formula & symmetry & system & functional & remark & result \\
\hline
rutile TiO2 & P42/mnm & Fe on Ti's site, net spin 4 μB at charge +2 and 3 μB at charge +1 & DFT-HSE06 & one charge is never the lowest (negative U); the spin is unsure; depends on the cell's size; the host also self-traps holes; such energies were too low in their lab check & vertical photoionization energy (hole release from charge +2) 1.37 eV \\
alpha-alumina & R3̄c & silicon–hydrogen complex (Si_{Al}–Hᵢ), net magnetization 1 μB (q = -1), 0 μB (q = -2), metastable geometry for q = -1 & HISS & it has rearranged away from the named sites; such values missed their lab check & vertical photoionization energy (electron release from charge -2) 4.56 eV; vertical emission energy if radiative (hole capture at charge -2) 4.89 eV \\
cubic yttrium oxide & - & missing yttrium atom, Y site, CN = 6 (O), d_avg = 2.28 Å, M = 3 μB (q = +2), 2 μB (q = +1) & HISS & the spin is unsure; the host also self-traps holes; such values missed their lab check & vertical photoionization energy (hole release from charge +2) 2.75 eV \\
monoclinic gallium oxide & - & titanium–vacancy complex (Ti_{Ga}–v_{O}), CN(Ga site) = 6 O at 2.00 Å on average, CN(O site) = 3 Ga at 1.87 Å on average, total moment 0 μ_B in the +1 charge state and 1 μ_B in the 0 charge state & DFT-HSE06 & the pair isn't bound at some charges; such energies were too low in their lab check & vertical photoionization energy (electron release from charge 0) 1.97 eV \\
baddeleyite-type hafnium oxide & - & tin–hydrogen complex (Sn_{Hf}–Hᵢ), net magnetization 0 μB (q = -1), 1 μB (q = -2), metastable geometry for q = -1 & HISS & one charge is never the lowest (negative U); the pair isn't bound at some charges; such values missed their lab check & vertical photoionization energy (electron release from charge -2) 2.50 eV \\
HZO & Pc & sulfur replacing oxygen, 2Hf+2Zr-coordinated O site (mean 2.19 Å), net spin polarization 1 μB in the +5 charge state and 0 μB in the +4 charge state, +5 state taken in its metastable configuration & DD-r2SCAN & it has rearranged away from the named sites; one charge is never the lowest (negative U); an unsure charge correction; a lower structure may be missing; the host also self-traps holes; such values missed their lab check & vertical photoionization energy (hole release from charge +5) 1.63 eV \\
α-beryllium oxide & - & boron replacing beryllium, total magnetization (μB): 0 for q = -1, 1 for q = -2 & DFT-HSE06 & it has rearranged away from the named sites; one charge is never the lowest (negative U); such energies were too low in their lab check & vertical photoionization energy (electron release from charge -2) 3.37 eV; vertical emission energy if radiative (hole capture at charge -2) 6.19 eV \\
monoclinic ZrO2 & P21/c & La on Zr's site, net spin 2 μB at charge +1 and 1 μB at charge 0 & HISS & the same atoms are lower as another defect; the host also self-traps holes; such values missed their lab check & vertical photoionization energy (hole release from charge +1) 2.22 eV \\